Relaxed structures from a DFT study of an O vacancy near the interface of Al2O3 on Si(001)

They can include metastable forms and reference structures, such as a clean host or a free molecule. Learned potentials proposed many of the starting structures, and made any amorphous part.

A reaction's end (Al54H5O92Si104, charge +1), relaxed in r2SCAN:
255
Lattice="10.8885 0 0 0 10.8885 0 0.0498 0.3116 31.9149" pbc="T T T"
O 1.405 4.235 0.067
Si 8.367 2.547 0.496
Si 0.206 5.312 0.531
Si 5.005 5.999 0.499
Si 2.831 8.29 0.507
Si 5.946 10.45 0.521
Si 7.684 8.795 0.643
Si 10.719 0.452 0.749
Si 2.519 3.199 0.748
Si 6.827 1.372 1.821
Si 9.495 4.184 1.833
Si 1.325 6.99 1.81
Si 6.71 7.017 1.82
Si 4.133 9.691 1.867
Si 9.448 9.722 1.887
Si 1.371 1.611 2.045
Si 4.057 4.401 1.977
Si 5.473 2.883 3.131
Si 8.124 5.612 3.126
Si 2.781 0.173 3.237
Si 10.863 8.337 3.179
Si 8.149 0.168 3.341
Si 10.807 2.917 3.343
Si 2.653 5.696 3.315
Si 5.404 8.318 3.302
Si 6.805 4.245 4.54
Si 9.488 6.968 4.541
Si 4.117 1.563 4.578
Si 1.317 4.292 4.647
Si 1.36 9.694 4.557
Si 9.499 1.531 4.689
Si 4.045 6.995 4.671
Si 6.781 9.671 4.655
Si 2.716 2.898 5.946
Si 5.439 5.593 5.938
Si 0.015 0.154 5.961
Si 5.438 0.19 5.982
Si 8.134 2.92 5.986
Si 10.846 5.648 5.976
Si 8.162 8.308 5.971
Si 2.692 8.364 5.989
Si 1.367 1.522 7.325
Si 4.081 4.249 7.31
Si 9.511 4.268 7.343
Si 6.797 6.945 7.328
Si 1.342 6.992 7.344
Si 4.066 9.711 7.341
Si 9.538 9.684 7.316
Si 6.798 1.543 7.355
Si 2.71 0.166 8.707
Si 8.189 0.165 8.685
Si 5.427 2.908 8.693
Si 10.88 2.883 8.684
Si 2.729 5.611 8.675
Si 8.161 5.614 8.711
Si 5.439 8.329 8.682
Si 10.884 8.352 8.703
Si 4.08 1.53 10.037
Si 1.365 4.246 10.031
Si 6.827 9.683 10.039
Si 9.534 1.518 10.084
Si 6.807 4.245 10.065
Si 4.096 6.955 10.062
Si 9.525 6.999 10.052
Si 1.35 9.694 10.086
Si 5.484 0.194 11.365
Si 2.709 2.864 11.389
Si 8.141 2.87 11.437
Si 5.499 5.626 11.441
Si 10.896 5.63 11.37
Si 2.722 8.309 11.415
Si 8.175 8.336 11.441
Si 10.883 0.154 11.477
Si 4.133 4.186 12.696
Si 9.508 4.3 12.71
Si 4.149 9.697 12.674
Si 1.377 1.527 12.813
Si 6.801 1.492 12.84
Si 1.351 6.944 12.785
Si 6.872 6.975 12.858
Si 9.493 9.688 12.856
Si 2.797 5.53 14.011
Si 10.819 2.952 14.058
Si 5.5 8.432 14.105
Si 2.827 10.996 14.074
Si 5.422 2.87 14.173
Si 8.245 5.579 14.236
Si 10.852 8.283 14.177
Si 8.126 0.154 14.279
Si 4.126 6.98 15.267
Si 1.426 4.192 15.366
Si 1.412 9.674 15.389
Si 9.483 1.662 15.521
Si 6.802 4.198 15.547
Si 4.088 1.471 15.573
Si 9.583 6.939 15.698
Si 6.754 9.677 15.724
Si 0.438 0.609 16.432
Si 2.141 2.281 16.575
Si 2.654 8.137 16.635
Si 5.669 5.914 16.651
Si 0.509 5.797 16.769
Si 7.948 2.731 17.041
Si 7.966 8.098 17.045
Si 5.594 0.424 17.102
O 1.56 7.011 17.197
O 6.842 6.899 17.314
O 6.973 1.375 17.521
H 4.862 5.386 17.77
O 3.594 8.721 17.802
H 0.13 0.351 17.87
O 2.172 2.347 18.245
O 0.437 5.016 18.213
O 8.521 8.753 18.416
O 8.292 3.342 18.476
O 5.213 0.357 18.745
Al 1.648 0.841 19.303
Al 1.081 3.607 19.267
O 1.524 10.019 19.287
Al 7.054 0.883 19.406
Al 3.761 8.268 19.457
O 8.817 0.612 19.632
O 2.53 4.66 19.584
O 5.468 7.629 19.578
Al 1.193 6.047 19.722
O 0.397 2.026 19.791
O 5.473 4.685 19.817
O 7.956 5.616 19.849
Al 8.683 9.645 19.948
Al 6.292 6.163 19.981
O 2.282 7.465 20.01
Al 7.646 3.772 20.138
O 10.719 7.214 20.083
O 6.61 2.279 20.331
O 6.933 10.172 20.339
Al 0.889 8.774 20.357
Al 4.49 11.069 20.432
O 2.943 1.022 20.517
Al 3.946 4.415 20.548
O 0.315 4.682 20.577
Al 9.861 1.57 20.698
Al 9.145 6.648 20.679
O 4.322 9.376 20.731
O 10.213 9.654 20.84
Al 6.07 8.696 20.977
O 8.12 8.124 21.087
O 9.095 3.126 21.173
O 4.182 3.032 21.61
O 6.142 6.633 21.75
O 5.248 0.72 21.961
O 3.45 5.491 21.987
Al 2.905 1.87 22.071
Al 5.885 2.486 22.064
O 6.96 4.048 22.06
Al 10.432 4.478 22.118
O 1.424 9.183 22.116
O 10.582 0.926 22.193
O 9.095 5.71 22.218
O 1.604 3.099 22.367
Al 10.714 10.004 22.564
Al 4.693 6.471 22.717
O 6.282 9.135 22.761
O 7.396 1.666 22.936
Al 8.25 8.45 22.887
Al 8.363 3.113 22.977
Al 2.214 4.648 22.953
O 0.753 5.596 23.033
Al 6.721 10.926 22.955
Al 7.259 5.564 23.072
O 10.031 8.267 23.185
O 4.021 7.963 23.265
O 8.432 10.211 23.318
O 2.203 0.898 23.351
O 10.117 3.242 23.433
Al 2.44 8.718 23.423
Al 0.537 1.956 23.451
Al 10.924 6.947 23.947
O 7.686 7.127 23.925
O 5.271 2.713 23.955
O 5.52 5.575 23.96
O 7.965 4.333 24.326
Al 4.998 9.164 24.268
O 3.008 4.133 24.433
O 0.072 10.576 24.377
O 5.715 10.808 24.521
O 1.502 7.756 24.582
Al 4.779 4.212 24.677
O 3.148 9.691 24.788
Al 9.28 10.383 24.891
Al 1.984 0.375 25.109
Al 5.012 1.404 25.068
O 1.003 2.08 25.268
O 10.275 6.087 25.35
Al 8.901 4.995 25.627
Al 7.433 7.623 25.586
O 5.745 8.261 25.635
O 3.391 1.524 25.701
O 8.572 8.969 25.717
Al 2.337 3.11 25.832
O 8.571 0.55 26.145
Al 2.027 8.446 26.178
O 5.89 2.036 26.502
O 4.572 4.402 26.46
O 7.78 6.106 26.476
O 1.906 4.888 26.578
O 1.543 10.173 26.677
O 9.933 4.139 26.831
O 3.522 7.478 26.832
Al 0.328 5.698 26.876
Al 7.385 1.384 27.078
Al 3.442 5.716 27.056
O 0.813 7.472 27.136
Al 8.22 9.756 27.326
Al 5.281 8.062 27.382
Al 4.803 2.936 27.627
O 2.83 2.922 27.732
O 7.183 8.332 27.74
O 9.879 9.707 27.903
Al 9.796 2.84 28.007
O 8.051 2.595 28.127
Al 7.649 6.616 28.203
Al 0.594 10.591 28.167
O 7.038 10.914 28.154
O 5.69 6.555 28.296
Al 10.632 8.15 28.366
O 4.693 9.506 28.357
H 3.734 9.657 28.385
O 10.76 1.377 28.508
O 9.434 6.948 28.61
O 0.539 5.27 28.663
O 4.569 1.449 28.765
Al 1.942 4.244 28.819
O 3.365 5.307 28.837
O 5.687 3.814 28.912
Al 2.845 1.67 29.03
Al 5.566 10.914 29.141
O 2.213 10.976 29.196
O 8.016 5.212 29.277
Al 5.042 5.393 29.431
O 0.756 9.08 29.422
Al 7.371 3.611 29.462
Al 9.852 5.399 29.605
O 9.982 3.492 29.665
O 1.719 2.787 29.897
Al 0.068 2.088 30.25
Al 1.683 9.944 30.606
O 5.655 10.893 30.843
O 7.566 3.081 31.072
O 5.51 5.58 31.052
O 10.357 6.081 31.122
O 0.601 0.434 31.17
H 8.131 8.749 31.158
H 3.385 2.822 31.615
O 9.819 1.95 31.853
O 3.973 7.451 31.887

A reaction's end (Al54H5O92Si104, charge +1), relaxed in HSE06:
255
Lattice="10.8885 0 0 0 10.8885 0 0.0498 0.3116 31.9149" pbc="T T T"
O 1.393 4.213 0.089
O 3.965 7.091 0.123
Si 8.361 2.559 0.519
Si 0.178 5.258 0.535
Si 5.074 5.918 0.524
Si 5.977 10.438 0.483
Si 7.698 8.77 0.649
Si 10.684 0.46 0.721
Si 2.515 3.175 0.736
Si 2.981 8.155 0.847
Si 6.838 1.347 1.829
Si 6.752 6.987 1.84
Si 9.506 4.154 1.885
Si 1.267 6.927 1.855
Si 9.449 9.715 1.891
Si 1.377 1.577 2.025
Si 4.072 4.347 1.981
Si 4.242 9.732 1.962
Si 5.487 2.848 3.148
Si 8.149 5.595 3.163
Si 10.86 8.34 3.204
Si 2.784 0.168 3.262
Si 2.679 5.66 3.325
Si 5.466 8.283 3.346
Si 8.163 0.153 3.352
Si 10.833 2.877 3.359
Si 4.129 1.55 4.602
Si 6.816 4.223 4.553
Si 9.503 6.957 4.57
Si 1.376 9.677 4.576
Si 9.514 1.508 4.705
Si 1.337 4.262 4.659
Si 4.062 6.975 4.683
Si 6.821 9.656 4.689
Si 0.03 0.138 5.976
Si 5.454 0.171 5.995
Si 2.736 2.885 5.967
Si 8.151 2.903 5.995
Si 5.455 5.573 5.95
Si 10.87 5.631 5.985
Si 2.71 8.345 5.999
Si 8.189 8.295 6.003
Si 1.382 1.509 7.336
Si 4.099 4.237 7.325
Si 9.527 4.255 7.348
Si 6.811 6.93 7.339
Si 9.563 9.673 7.338
Si 6.814 1.529 7.363
Si 1.361 6.976 7.354
Si 4.082 9.696 7.35
Si 2.726 0.153 8.713
Si 8.207 0.155 8.692
Si 5.446 2.896 8.701
Si 10.895 2.873 8.689
Si 2.748 5.6 8.684
Si 8.179 5.602 8.716
Si 0.019 8.338 8.713
Si 5.455 8.316 8.689
Si 4.095 1.52 10.04
Si 1.38 4.237 10.032
Si 6.844 9.674 10.039
Si 9.55 1.512 10.087
Si 6.823 4.237 10.068
Si 4.111 6.947 10.067
Si 9.541 6.989 10.054
Si 1.368 9.685 10.093
Si 5.503 0.187 11.362
Si 2.723 2.856 11.388
Si 8.157 2.865 11.436
Si 0.025 5.622 11.367
Si 5.515 5.621 11.44
Si 2.739 8.302 11.417
Si 8.191 8.329 11.439
Si 10.899 0.149 11.476
Si 4.145 4.184 12.69
Si 9.524 4.297 12.703
Si 4.168 9.692 12.668
Si 1.389 1.525 12.813
Si 6.815 1.49 12.833
Si 1.365 6.939 12.78
Si 6.888 6.971 12.854
Si 9.507 9.687 12.85
Si 2.809 5.527 14.004
Si 10.829 2.949 14.052
Si 5.515 8.429 14.097
Si 2.847 10.998 14.059
Si 5.437 2.872 14.161
Si 8.264 5.579 14.224
Si 10.866 8.281 14.165
Si 8.139 0.155 14.267
Si 4.144 6.973 15.257
Si 1.43 4.196 15.356
Si 1.434 9.674 15.362
Si 9.491 1.662 15.511
Si 6.822 4.201 15.529
Si 4.098 1.478 15.553
Si 9.593 6.943 15.684
Si 6.764 9.687 15.707
Si 0.458 0.61 16.397
Si 2.151 2.287 16.554
Si 5.689 5.911 16.642
Si 2.669 8.137 16.613
Si 0.516 5.806 16.761
Si 7.953 2.733 17.033
Si 7.972 8.108 17.022
Si 5.603 0.438 17.083
O 1.563 7.023 17.148
O 6.847 6.919 17.277
O 6.976 1.384 17.496
H 0.152 0.328 17.828
H 4.909 5.364 17.767
O 3.594 8.708 17.793
O 2.181 2.357 18.216
O 0.451 5.041 18.209
O 8.518 8.764 18.387
O 8.282 3.35 18.462
O 5.214 0.377 18.719
Al 1.085 3.624 19.248
Al 1.628 0.855 19.282
O 1.5 10.036 19.284
Al 7.045 0.893 19.395
Al 3.743 8.268 19.451
O 8.802 0.611 19.601
O 2.524 4.667 19.595
O 5.442 7.611 19.618
O 0.368 2.051 19.703
Al 1.18 6.045 19.746
O 5.445 4.697 19.826
O 7.939 5.615 19.858
Al 8.663 9.64 19.926
Al 6.279 6.156 20.042
O 2.26 7.475 19.996
Al 7.639 3.778 20.134
O 10.707 7.202 20.091
O 6.597 2.292 20.312
Al 0.871 8.778 20.348
O 6.925 10.176 20.314
Al 4.469 0.213 20.402
O 2.925 1.057 20.488
Al 9.847 1.6 20.632
Al 3.93 4.424 20.572
O 0.312 4.672 20.581
Al 9.134 6.639 20.694
O 4.303 9.409 20.686
O 10.184 9.624 20.811
Al 6.04 8.728 20.96
O 8.093 8.113 21.078
O 9.083 3.134 21.152
O 4.162 3.035 21.628
O 6.141 6.602 21.794
O 5.242 0.731 21.924
O 3.435 5.491 22.008
O 10.613 0.923 22.059
Al 2.859 1.888 22.051
Al 5.877 2.494 22.056
O 6.952 4.05 22.058
Al 10.443 4.449 22.134
O 1.398 9.191 22.11
O 9.101 5.702 22.227
O 1.571 3.093 22.393
Al 10.676 10.025 22.518
Al 4.683 6.462 22.75
O 6.238 9.134 22.729
O 7.385 1.664 22.909
Al 8.224 8.442 22.878
Al 6.687 10.927 22.911
Al 8.347 3.116 22.958
Al 2.195 4.638 22.967
O 0.74 5.596 23.051
Al 7.249 5.574 23.092
O 10.013 8.3 23.182
O 2.203 0.867 23.313
O 4.009 7.961 23.262
O 8.36 10.204 23.295
O 10.096 3.177 23.424
Al 2.445 8.749 23.405
Al 0.469 1.829 23.476
Al 10.924 6.983 23.936
O 5.307 2.726 23.966
O 5.512 5.571 23.991
O 7.682 7.151 23.958
O 7.988 4.351 24.304
Al 5.006 9.164 24.275
O 10.806 10.777 24.255
O 3.005 4.156 24.445
O 5.736 10.816 24.491
O 1.487 7.82 24.572
Al 4.775 4.202 24.693
O 3.199 9.721 24.748
Al 9.192 10.437 24.852
Al 2.138 0.426 25.063
Al 5.09 1.413 25.075
O 1.061 2.052 25.272
O 10.299 6.145 25.359
Al 8.908 5.06 25.586
Al 7.442 7.679 25.642
O 3.459 1.554 25.668
O 5.755 8.3 25.653
O 8.632 9.009 25.744
Al 2.358 3.126 25.826
O 8.611 0.551 26.226
Al 2.048 8.446 26.175
O 7.776 6.109 26.449
O 4.538 4.33 26.474
O 1.467 10.229 26.462
O 5.904 1.98 26.557
O 1.883 4.871 26.63
O 3.511 7.429 26.743
O 9.905 4.219 26.812
Al 0.313 5.753 26.911
Al 3.453 5.699 27.046
Al 7.388 1.341 27.172
O 0.848 7.526 27.192
Al 5.229 8.109 27.417
Al 8.287 9.738 27.389
O 2.789 2.86 27.697
Al 4.769 2.855 27.661
O 7.275 8.295 27.702
Al 0.441 10.859 27.751
Al 9.706 2.971 27.988
O 9.996 9.712 28.039
O 7.999 2.631 28.154
O 5.69 6.533 28.249
Al 7.652 6.597 28.168
O 7.089 10.877 28.239
O 10.662 1.516 28.356
O 4.705 9.404 28.402
Al 10.716 8.112 28.519
O 9.465 6.915 28.573
Al 1.932 4.209 28.739
O 0.527 5.247 28.685
O 4.464 1.346 28.772
O 3.358 5.268 28.819
Al 2.741 1.557 28.933
O 5.64 3.766 28.945
O 1.843 10.938 28.979
Al 5.483 10.745 29.104
O 7.99 5.218 29.274
Al 5.034 5.388 29.392
Al 7.325 3.626 29.498
Al 9.832 5.409 29.609
O 9.926 3.512 29.676
O 1.682 2.726 29.843
O 0.689 8.532 29.931
Al 10.905 2.105 30.176
Al 1.404 9.955 30.383
O 5.642 10.893 30.841
O 5.498 5.589 31.023
O 0.504 0.432 31.112
O 7.544 3.146 31.125
O 10.271 6.005 31.174
H 8.172 8.707 31.183
H 2.573 9.483 31.542
H 3.353 2.819 31.58
O 9.797 1.968 31.855

A reaction's end (Al54H5O92Si104, charge +1), relaxed in HSE06:
255
Lattice="10.8885 0 0 0 10.8885 0 0.0498 0.3116 31.9149" pbc="T T T"
O 1.396 4.24 0.058
Si 8.357 2.553 0.511
Si 0.23 5.33 0.538
Si 4.987 6.005 0.479
Si 2.839 8.32 0.518
Si 5.937 10.467 0.492
Si 10.674 0.435 0.744
Si 2.514 3.203 0.733
Si 7.666 8.81 0.655
Si 6.818 1.373 1.826
Si 9.492 4.204 1.815
Si 1.337 7.01 1.826
Si 6.692 7.023 1.811
Si 4.143 9.713 1.869
Si 9.42 9.725 1.916
Si 1.362 1.602 2.011
Si 4.05 4.408 1.968
Si 5.467 2.892 3.125
Si 8.117 5.627 3.115
Si 2.774 0.185 3.228
Si 10.856 8.347 3.186
Si 10.812 2.924 3.316
Si 2.66 5.703 3.317
Si 5.4 8.327 3.297
Si 8.134 0.181 3.355
Si 6.804 4.254 4.529
Si 9.481 6.975 4.539
Si 4.11 1.575 4.57
Si 1.316 4.296 4.635
Si 1.36 9.707 4.553
Si 9.499 1.551 4.677
Si 4.046 7.009 4.669
Si 6.772 9.676 4.659
Si 0.015 0.171 5.949
Si 2.715 2.909 5.938
Si 5.443 5.604 5.93
Si 5.431 0.201 5.976
Si 8.135 2.934 5.977
Si 10.844 5.653 5.966
Si 8.16 8.318 5.968
Si 2.691 8.376 5.984
Si 1.368 1.534 7.317
Si 6.799 1.554 7.343
Si 4.083 4.26 7.299
Si 9.511 4.278 7.336
Si 1.342 7 7.332
Si 6.798 6.956 7.322
Si 4.064 9.723 7.336
Si 9.54 9.699 7.304
Si 2.711 0.179 8.699
Si 8.192 0.178 8.671
Si 5.43 2.92 8.681
Si 10.883 2.895 8.674
Si 2.733 5.623 8.662
Si 8.164 5.626 8.703
Si 5.442 8.341 8.672
Si 10.887 8.365 8.689
Si 4.085 1.542 10.025
Si 1.371 4.258 10.018
Si 4.099 6.968 10.049
Si 9.53 7.013 10.039
Si 6.834 9.695 10.025
Si 9.538 1.53 10.071
Si 6.81 4.257 10.052
Si 1.353 9.705 10.075
Si 5.493 0.207 11.349
Si 2.714 2.877 11.377
Si 8.146 2.885 11.421
Si 5.504 5.641 11.427
Si 10.905 5.644 11.354
Si 2.727 8.322 11.402
Si 8.182 8.35 11.428
Si 10.889 0.168 11.464
Si 4.138 4.201 12.682
Si 9.517 4.314 12.691
Si 4.159 9.709 12.656
Si 1.383 1.54 12.802
Si 6.808 1.508 12.822
Si 1.358 6.956 12.769
Si 6.88 6.987 12.842
Si 9.502 9.702 12.841
Si 10.824 2.966 14.042
Si 2.803 5.544 13.997
Si 5.508 8.444 14.088
Si 2.842 11.013 14.052
Si 5.433 2.889 14.155
Si 8.259 5.594 14.216
Si 10.863 8.296 14.16
Si 8.135 0.171 14.257
Si 1.428 4.207 15.35
Si 4.142 6.985 15.252
Si 1.435 9.684 15.361
Si 4.099 1.489 15.549
Si 9.491 1.674 15.502
Si 6.82 4.214 15.526
Si 9.593 6.953 15.68
Si 6.766 9.696 15.697
Si 0.458 0.622 16.392
Si 2.15 2.296 16.548
Si 5.69 5.926 16.64
Si 2.67 8.144 16.615
Si 0.518 5.812 16.76
Si 7.957 2.743 17.026
Si 7.976 8.118 17.02
Si 5.61 0.444 17.075
O 1.564 7.03 17.152
O 6.846 6.934 17.279
O 6.985 1.389 17.494
H 0.155 0.349 17.828
H 4.907 5.385 17.768
O 3.597 8.707 17.8
O 2.172 2.36 18.215
O 0.462 5.043 18.211
O 8.522 8.769 18.39
O 8.288 3.348 18.462
O 5.229 0.374 18.715
Al 1.64 0.854 19.283
Al 1.091 3.619 19.252
O 1.5 10.036 19.294
Al 7.059 0.893 19.386
Al 3.75 8.263 19.455
O 8.816 0.609 19.608
O 2.531 4.66 19.605
O 5.447 7.6 19.637
O 0.386 2.044 19.735
Al 1.185 6.043 19.741
O 5.458 4.686 19.833
O 7.946 5.609 19.864
Al 8.674 9.64 19.93
O 2.265 7.472 20.001
Al 7.648 3.77 20.132
Al 6.287 6.147 20.055
O 10.711 7.202 20.094
O 6.608 2.282 20.317
O 6.934 10.178 20.317
Al 4.491 0.21 20.396
Al 0.876 8.774 20.352
O 2.947 1.054 20.483
Al 3.941 4.416 20.576
O 0.315 4.672 20.581
Al 9.859 1.586 20.652
Al 9.138 6.64 20.695
O 4.314 9.408 20.687
O 10.19 9.623 20.83
Al 6.05 8.732 20.959
O 8.095 8.111 21.083
O 9.091 3.127 21.157
O 4.181 3.032 21.639
O 6.154 6.578 21.813
O 5.247 0.723 21.934
O 3.444 5.486 22.012
O 10.603 0.913 22.103
Al 2.893 1.868 22.056
Al 5.892 2.481 22.062
O 6.962 4.035 22.071
Al 10.437 4.457 22.126
O 1.409 9.175 22.117
O 9.103 5.704 22.231
O 1.593 3.073 22.383
Al 10.694 10.007 22.538
O 6.251 9.123 22.735
Al 4.694 6.447 22.762
O 7.4 1.648 22.914
Al 8.227 8.431 22.886
Al 6.694 10.916 22.932
Al 8.359 3.103 22.963
Al 2.204 4.624 22.961
O 0.747 5.581 23.052
Al 7.255 5.56 23.102
O 10.017 8.278 23.187
O 2.221 0.853 23.318
O 4.021 7.952 23.275
O 8.365 10.185 23.341
O 10.111 3.19 23.419
Al 2.447 8.725 23.414
Al 0.503 1.868 23.453
Al 0.04 6.963 23.942
O 5.317 2.697 23.983
O 5.514 5.552 24.01
O 7.689 7.138 23.971
O 7.999 4.335 24.315
Al 5.017 9.14 24.29
O 10.857 10.698 24.293
O 3.014 4.121 24.428
O 5.719 10.796 24.5
O 1.492 7.792 24.58
Al 4.776 4.174 24.697
O 3.176 9.678 24.795
Al 9.231 10.393 24.881
Al 2.089 0.411 25.07
Al 5.072 1.39 25.093
O 1.052 2.051 25.254
O 10.306 6.128 25.374
Al 8.92 5.035 25.6
O 3.44 1.532 25.686
Al 7.46 7.654 25.656
O 5.776 8.284 25.669
Al 2.357 3.112 25.83
O 8.67 8.967 25.784
O 8.614 0.508 26.247
Al 2.095 8.455 26.158
O 4.513 4.279 26.482
O 7.784 6.081 26.463
O 1.475 10.23 26.517
O 5.898 1.95 26.576
O 1.894 4.856 26.578
O 9.923 4.195 26.828
O 3.527 7.397 26.752
Al 0.342 5.706 26.901
Al 3.441 5.662 27.048
Al 7.394 1.329 27.182
O 0.886 7.516 27.195
Al 5.234 8.077 27.428
Al 8.274 9.733 27.401
O 2.739 2.815 27.732
Al 4.744 2.811 27.676
O 7.291 8.271 27.732
Al 0.469 10.838 27.828
Al 9.735 2.956 28.02
O 10.003 9.705 28.073
O 8.024 2.619 28.159
Al 7.645 6.565 28.181
O 7.088 10.866 28.248
O 5.699 6.497 28.252
O 10.685 1.495 28.395
Al 10.668 8.099 28.404
O 4.713 9.376 28.405
O 9.483 6.874 28.553
O 0.564 5.211 28.677
O 4.438 1.305 28.767
Al 1.944 4.14 28.819
O 3.351 5.229 28.824
O 5.637 3.741 28.943
Al 2.716 1.471 28.968
Al 5.481 10.721 29.115
O 1.833 10.812 29.082
O 8.017 5.201 29.304
Al 5.026 5.362 29.402
Al 7.321 3.61 29.494
Al 9.87 5.387 29.614
O 9.968 3.508 29.708
O 1.689 2.652 29.902
O 0.556 8.461 29.99
Al 10.9 2.056 30.235
H 0.336 7.701 30.589
Al 1.545 9.851 30.611
O 5.647 10.915 30.834
O 5.474 5.593 31.026
O 0.475 0.355 31.142
O 7.549 3.109 31.104
O 10.46 6.181 31.087
H 8.153 8.757 31.186
H 3.375 2.862 31.586
O 9.795 1.947 31.854
O 3.952 7.463 31.905
